Crystal; Symmetry; Theory; Result
Cd3ZnS2Te2; R3m; r2SCAN; hole mass (harmonic mean over directions) 0.278 m_e
Cd2ZnTe3; Cmc21; LDA; hole mass (harmonic mean over directions) 0.151 m_e
As₂Br₂Hg₃; P1̄; LDA; "hole mass (harmonic mean over directions) 0.205 m_e; highest zone-centre vibration of the computed cell 235.7 cm⁻¹"
zirconium rhodium arsenide (ZrRhAs); F4̄3m; SCAN; hole mass (harmonic mean over directions) 0.337 m_e